DFT results

tetragonal ScB₄ (space group P4/mbm), zirconium dopant on a scandium site (ZrSc), site fraction 1/8 by r2SCAN -> density of states within about 0.4 eV of the Fermi level 0.128 states/eV per atom
trigonal CV₂ (space group P-3m1), germanium dopant on a carbon site (Ge_{C}), site fraction 1/9 by r2SCAN -> density of states within about 0.4 eV of the Fermi level 0.616 states/eV per atom
monoclinic bismuth pyrotitanate (space group C2/m) by r²SCAN+D3(BJ) (remark: doubtful: it relaxed to a cell whose proportions differ from the given one's by over 8%) -> theoretical band gap 3.03 eV; vs experiment: Bi2Ti2O7 (Fd-3m): band gap 2.9 eV (powder)
WC-type molybdenum mononitride (space group P-6m2) by PBEsol -> theoretical band gap 0.00 eV; vs experiment: MoN (hexagonal, ordered, P63mc): band gap 0 eV (a metal, no gap)
orthorhombic Al₂PAs (space group C222), tellurium dopant on an arsenic site (TeAs) (site 1 of 2), site fraction 1/12 by GAM (remark: doubtful: it includes the strain energy of another functional's geometry) -> substitution energy 1.38 eV
Co4Ag4Cu3Ru (space group Cm) by PBEsol (remark: doubtful: the cell and its end members may not have kept one structure) -> energy of mixing from CoAgCu and CoAgRu in the P2/m structure 13.73 meV/atom
Hf3PTe3 (space group P21/m), (010) surface, 9.6 Å film by HSE06 -> density of states within about 0.2 eV of the Fermi level 0.343 states/eV per atom
trigonal HfZrPtTe₆ (space group P3m1), neutral tellurium vacancy (VTe) (site 4 of 6), simulation box of 36 atoms by MS-PBEl -> density of states within about 0.4 eV of the Fermi level 0.322 states/eV per atom